Computed values

At the SCAN level, Sc substituting for Sr in SrCa3O4 (Pm-3m) (1 in 4) (remark: doubtful: the moment doesn't fit the electron count, so bands are partly filled on this k-mesh) shows a computed largest Eg near the Fermi energy of 3.834 eV and a computed energy of the lowest unoccupied state relative to the highest occupied state of 0.000 eV. At the PET-OMat-S (machine-learned potential) level, a neutral H interstitial in Ga2PSb (P1) (32-atom cell, from the pure elements) shows a formation energy of 1.01 eV. According to r2SCAN meta-GGA, the (10-10) surface of KTl (P63/mmc) (13.9 Å film) has a mean nearest-neighbour (NN) spacing of 3.397 Å, a slab thickness d between the centres of the outermost atoms of 12.65 Å and a shortest interatomic distance of 3.095 Å. At the DFT (PBEsol) level, a neutral Cr interstitial in MgCrF6 (P312) (24-atom cell) shows an average DOS within approximately ±0.4 eV of the Fermi level of 0.053 states/eV per atom, a degree of spin polarisation around EF of 99.71 %, a total spin moment per cell of 12 μB and a max. atomic spin moment ms of 2.582 μB. According to DFT-LDA, Zr2CoNi3Si4 (P-4m2) has an average DOS within approximately ±0.4 eV of the Fermi level of 0.501 states/eV per atom. According to HSE06 hybrid DFT, a neutral Y interstitial in MgY2S3 (P-3m1) (24-atom cell, from the pure elements) (remark: doubtful: it includes the strain energy of another functional's geometry) has a formation energy of 4.70 eV. According to DFT (PBEsol), a (10-10) slab of Sc2GeS (R-3m) (4.3 Å thin film) has an average DOS within approximately ±0.2 eV of the Fermi level of 0.726 states/eV per atom. According to mBEEF, CrNi4 (I4/m) has a computed E_gap of 0.00 eV. According to DFT (PBEsol), a thin film exposing the (110) face of MoRu3Si2 (~8 Å thick, indexed on the ordered crystal's axes) has a lattice parameter along the a axis of 4.052 Å, a unit-cell edge length b of 9.467 Å, a mean nearest-neighbour (NN) spacing of 2.474 Å and a height difference Δz between the highest and lowest atoms of 6.317 Å. At the HISS level, a neutral Se-on-S antisite (site 2 of 5) in Zn8S5SeTe2 (P3m1) (48-atom cell) shows a computed largest Eg near the Fermi energy of 1.645 eV and a computed energy of the lowest unoccupied state relative to the highest occupied state of 1.645 eV. According to DFT (PBEsol), Ti2TaNi2Al5 (P4/mbm) has an average DOS within approximately ±0.4 eV of the Fermi level of 0.635 states/eV per atom, a GH of 79.74 GPa, an isotropic Young's modulus in the Voigt–Reuss–Hill (VRH) scheme of 202.6 GPa, an elastic constant C11 of 226.2 GPa, an elastic constant C12 of 112.6 GPa and an elastic constant C13 of 95.46 GPa. According to DFT (PBEsol), a (100) slab of Ca2Ag (I4/mmm) (9.2 Å thin film) has a specific surface energy of 0.78 J m⁻². At the BEEF-vdW level, Hf4TaNbSe6Te6 (P1) shows an average DOS within approximately ±0.4 eV of the Fermi level of 0.427 states/eV per atom. According to SevenNet-l3i5 (machine-learned potential), Al5P2Sb3 (I-4m2) has a V/N of 26.3 Å³ per atom. According to HSE06 hybrid DFT, the (110) surface of Pb4CdS5 (I4) (12.9 Å film) has a conduction band minimum below the vacuum level of 2.84 eV. According to SOGGA11, AuCu2SbS4 (Fmm2) has an average DOS within approximately ±0.4 eV of the Fermi level of 0.272 states/eV per atom. At the MS2 level, the point defect Bi_Si in LaW2Si2C (P4/mmm) (1/8 substitution) shows an average DOS within approximately ±0.4 eV of the Fermi level of 0.459 states/eV per atom. According to PET-OMAD-S (machine-learned potential), InGa3P2Sb2 (C2) has a V/N of 25.1 Å³ per atom. At the r2SCAN meta-GGA level, TaIr (P4/mmm) shows a lattice parameter along the a axis of 2.869 Å and a unit-cell edge length c of 3.848 Å. According to MS-PBEl, the (100) surface of Pt2SnBi (Pmmn) (8.4 Å film) (remark: doubtful) has an average DOS within approximately ±0.2 eV of the Fermi level of 0.559 states/eV per atom. At the DFT-LDA level, the point defect Br_O (2-fold site) in AgAlO2 (Pna2_1) (1/16 substitution) (remark: doubtful: it includes the strain energy of another functional's geometry) shows a substitution energy of 3.50 eV. According to DFT (PBEsol), the point defect Zr_i (q = 0) in Zr2AuZn (I4/mmm) (32-atom supercell, referenced to the pure elements) has a formation energy of 2.62 eV. According to DFT (PBEsol), WPt8 (I4/mmm) has a min. optical phonon freq. at Γ (imag. as negative) of 85.71 cm-1. According to HSE06 hybrid DFT, a (010) slab of IrCuB (Fdd2) (9.9 Å thin film) has a work function φ of 5.32 eV.